Simulation summary

## LiO₂ (Pbca)
r²SCAN and HSE06 results
maximum polar-mode LO frequency ωLO: 568 cm-1

## BaO₃Pd₂ (I4₁/amd)
r²SCAN results
one-dimensional rms displacement of Ba atoms at 0 K: 0.041 Å
one-dimensional rms displacement of Pd atoms at 0 K: 0.034 Å
one-dimensional rms displacement of O atoms at 0 K: 0.060 Å